r2SCAN+D3(BJ) gives the (100) facet of V₂Pd (P4/nmm, tetragonal) (slab thickness = 7.4 Å) (remark: doubtful) a workfunction of 3.96 eV.
PBEsol predicts that the (110) facet of WCo₅Al₄ (P4/mmm, tetragonal) (slab thickness = 5.9 Å) has a workfunction of 4.86 eV.